DFT results

formula	symmetry	case	theory	result
kagome Fe3Sn2	R-3m	-	r2SCAN+DMFT at 600 K with a fixed double counting	relative change in resistivity for a tenfold reduction in the assumed scattering rate 2 %; paramagnetic DMFT electronic thermal conductivity at 600 K 7.3 W m⁻¹ K⁻¹
MnFeRu2Ga2	P-3m1	double counting: fixed, bands: r2scan, kelvin: 600	r2SCAN+DMFT at 600 K with a fixed double counting	relative change in resistivity for a tenfold reduction in the assumed scattering rate 7 %; DMFT-calculated S²/ρ in the PM phase at 600 K 0.0 μW/(cm K²); paramagnetic DMFT electronic thermal conductivity at 600 K 9.9 W m⁻¹ K⁻¹
Al3Co2Mn5V2	P-3m1, #164	-	r2SCAN+DMFT at 600 K with a fixed double counting	relative change in resistivity for a tenfold reduction in the assumed scattering rate 11 %; DMFT-calculated S²/ρ in the PM phase at 600 K 0.6 μW/(cm K²); paramagnetic DMFT electronic thermal conductivity at 600 K 6.1 W m⁻¹ K⁻¹
Ga2Mn6Ba3KAs8	P-3m1, #164	j: 1.1, double counting: fixed, bands: r2scan, kelvin: 600	r2SCAN+DMFT at 600 K with J = 1.1 eV and a fixed double counting	relative change in resistivity for a tenfold reduction in the assumed scattering rate 32 %; paramagnetic DMFT electronic thermal conductivity at 600 K 3.2 W m⁻¹ K⁻¹
Fe2Mn	Fd-3m, #227	double counting: fixed, bands: r2scan, kelvin: 600	r2SCAN+DMFT at 600 K with a fixed double counting	relative change in resistivity for a tenfold reduction in the assumed scattering rate 4 %; DMFT-calculated S²/ρ in the PM phase at 600 K 0.1 μW/(cm K²); paramagnetic DMFT electronic thermal conductivity at 600 K 14.1 W m⁻¹ K⁻¹
CuNiCo6B4	Pm, #6	double counting: fixed, bands: r2scan, kelvin: 600	r2SCAN+DMFT at 600 K with a fixed double counting	relative change in resistivity for a tenfold reduction in the assumed scattering rate 48 %
Co2B (dicobalt boride)	I4/mcm, #140	double counting: fixed, bands: r2scan, kelvin: 600	r2SCAN+DMFT at 600 K with a fixed double counting	relative change in resistivity for a tenfold reduction in the assumed scattering rate 46 %
Mn3MgN	Pm-3m, #221	double counting: fixed, bands: r2scan, kelvin: 600	r2SCAN+DMFT at 600 K with a fixed double counting	relative change in resistivity for a tenfold reduction in the assumed scattering rate 1 %; DMFT-calculated S²/ρ in the PM phase at 600 K 0.0 μW/(cm K²); paramagnetic DMFT electronic thermal conductivity at 600 K 6.0 W m⁻¹ K⁻¹
CaIrO3 (calcium iridate)	Pnma, #62	double counting: following, bands: r2scan, kelvin: 600	r2SCAN+DMFT at 600 K	relative change in resistivity for a tenfold reduction in the assumed scattering rate 56 %
MnTiGe	P-62m, #189	double counting: fixed, bands: r2scan, kelvin: 600	r2SCAN+DMFT at 600 K with a fixed double counting	relative change in resistivity for a tenfold reduction in the assumed scattering rate 86 %
FeZn3	R-3m	double counting: fixed, bands: r2scan, kelvin: 600	r2SCAN+DMFT at 600 K with a fixed double counting	relative change in resistivity for a tenfold reduction in the assumed scattering rate 17 %; DMFT-calculated S²/ρ in the PM phase at 600 K 10.7 μW/(cm K²); paramagnetic DMFT electronic thermal conductivity at 600 K 10.0 W m⁻¹ K⁻¹
VO2 (vanadium dioxide)	P42nm, #102	u: 6.1, double counting: following, bands: r2scan, kelvin: 600	r2SCAN+DMFT at 600 K with U = 6.1 eV	relative change in resistivity for a tenfold reduction in the assumed scattering rate 49 %
FeMn	P4/mmm, #123	double counting: fixed, bands: r2scan, kelvin: 600	r2SCAN+DMFT at 600 K with a fixed double counting	relative change in resistivity for a tenfold reduction in the assumed scattering rate 14 %; DMFT-calculated S²/ρ in the PM phase at 600 K 0.0 μW/(cm K²); paramagnetic DMFT electronic thermal conductivity at 600 K 20.9 W m⁻¹ K⁻¹
Cu2InO4	R-3m	double counting: following, bands: r2scan, kelvin: 600	r2SCAN+DMFT at 600 K	relative change in resistivity for a tenfold reduction in the assumed scattering rate 72 %
Ho7FeNi8Sb8	F-43m	double counting: fixed, bands: r2scan, kelvin: 600	r2SCAN+DMFT at 600 K with a fixed double counting	relative change in resistivity for a tenfold reduction in the assumed scattering rate 5 %; DMFT-calculated S²/ρ in the PM phase at 600 K 2.2 μW/(cm K²); paramagnetic DMFT electronic thermal conductivity at 600 K 1.7 W m⁻¹ K⁻¹
VRh2O6	P42/mnm, #136	double counting: following, bands: r2scan, kelvin: 600	r2SCAN+DMFT at 600 K	relative change in resistivity for a tenfold reduction in the assumed scattering rate 63 %